Calculated properties

wurtzite GaN (space group P6_3mc, no. 186), substitutional Al on the Ga site paired with substitutional Fe on the Ga site, charge 0, spin 5/2, about C1 symmetry, nucleus: Ga with 4 N at 1.94 to 1.95 Å, 3.18 Å from the atom with the most spin, the lower in isotropic coupling's size of 2 such / HSE (remark: the isotropic part lacks core polarization) / isotropic hyperfine parameter a(⁶⁹Ga): 6.04 MHz / dipolar hyperfine coupling T(⁶⁹Ga) (A∥ = A_iso + 2T): 0.99 MHz
β-Ga2O3, substitutional Hg on the Ga site, charge +1, spin 1, on the Ga site with 6 O at a mean 2.00 Å, about Cs symmetry, nucleus: Ga with 6 O at 1.92 to 2.08 Å, 3.14 Å from the atom with the most spin, mean of 2 alike / HSE (remark: the isotropic part lacks core polarization) / isotropic hyperfine parameter a(⁶⁹Ga): -24.9 MHz / dipolar hyperfine coupling T(⁶⁹Ga) (A∥ = A_iso + 2T): 0.29 MHz